DFT results

At the r²SCAN with semicore states level, a Zn atom (bonded to 4 O at 1.90 to 2.08 Å) in amorphous gallium zinc oxide with an atomic Ga:Zn ratio of 1:5 (melt-quench model no. 4, without defects) (remark: such values missed their lab check; a learned potential made the glass) shows a C_Q(⁶⁷Zn) of 24.1 MHz.
According to HSE06 on r²SCAN geometries, a Zn atom (bonded to 5 O; to 4 O without the defect; 2.52 Å from the defect) at interstitial H (charge -1; as a hydroxyl; nearest metals Zn at 2.4 Å, Zn at 2.5 Å, In at 2.9 Å, Zn at 3.0 Å and In at 3.1 Å) in amorphous indium zinc oxide with an atomic In:Zn ratio of 1:2 (remark: such values missed their lab check; a learned potential made the glass; it may ionize in a larger cell; metals trap two of the electrons, and in HSE06 such forms are almost never as stable as charge +1; includes a lasting rearrangement of the glass) has a C_Q(⁶⁷Zn) of 20.3 MHz.
According to HSE06 on r²SCAN geometries, a Zn atom (bonded to 4 O; 3.76 Å from the defect) at interstitial H (charge +1; as a hydroxyl; nearest metals Zn at 2.5 Å, Ga at 2.5 Å, Zn at 2.5 Å, Zn at 2.6 Å and Ga at 2.8 Å) in amorphous Ga-Zn oxide (Ga:Zn = 1:1) (remark: such values missed their lab check; a learned potential made the glass; includes a lasting rearrangement of the glass) has a C_Q(⁶⁷Zn) of -18.3 MHz.